formula  symmetry  system  functional  remark  enthalpy of formation [eV/atom]  measured
SbVTe4  -  isolated sheet  DFT (LDA)  -  -0.06  -
Pt5Te4  P2_1/c, no. 14  -  PET-OMAD-S (machine-learned potential)  -  -0.23  -
CoMgO2  Cm, no. 8  -  DFT-PBE  -  -1.65  -
Ta2LiKO6  Pmm2, no. 25  -  LAK  doubtful: it includes the strain energy of another functional's geometry  -3.00  -
HfFeB  P-62m  -  DFT-PBEsol  -  -0.67  -
FeGa2Te4  P-42m  -  DFT-PBEsol  not the ground state  -0.11  -
ZrHf3CN3  Pmm2, no. 25  -  DFT-PBE  -  -1.69  -
Sn3ZnO4  P4mm, no. 99  -  SevenNet-l3i5 (machine-learned potential)  doubtful: it includes the strain energy of another functional's geometry  -1.21  -
SnFe3C  Pm-3m, no. 221  -  PET-OMat-S (machine-learned potential)  -  0.01  -
AuScSi  P-6m2, no. 187  -  DFT-r2SCAN  -  -0.82  -
NiTaHf2Si4  Pm, no. 6  -  DFT-PBEsol  doubtful: it includes the strain energy of another functional's geometry  -0.57  -
AlGa5N6  R3, no. 146  -  DFT-PBEsol  -  -0.77  -
ZrO2  P3_121, no. 152  -  DFT-PBE  -  -3.15  ZrO2 (monoclinic, P21/c): formation enthalpy -258.1 kcal/mol
WAs2  I4/mmm, no. 139  -  rev-vdW-DF2  -  0.27  -
Fe11WGd  Imm2, no. 44  -  PBE+U  -  -0.01  -
Ni9Pt2Pd  P4/mmm  -  DFT-PBEsol  doubtful: it includes the strain energy of another functional's geometry  -0.02  -
AlYScN3  P3m1, no. 156  -  DFT-r2SCAN  -  -1.52  -
Cd2HgSeTe2  P3m1  -  DFT-PBE  -  -0.40  -
Al2GaInO6  Cm, no. 8  -  RPBE  doubtful: it includes the strain energy of another functional's geometry  -2.07  -
Nb3ZrSi2C6  P3m1, no. 156  -  PET-OMAD-S (machine-learned potential)  -  0.03  -
SnCd3Se3Te  P4mm  -  rev-vdW-DF2  -  -0.42  -
VNbTi2Se8  Pmmm, no. 47  -  DFT-PBEsol  doubtful: it includes the strain energy of another functional's geometry  -0.79  -
Hf2BiNaO6  Fm-3m, no. 225  -  MACE-MPA-0 (machine-learned potential)  -  -2.69  -
TiWSSe3  P3m1, no. 156  -  PBE+D3(BJ)  -  -0.84  -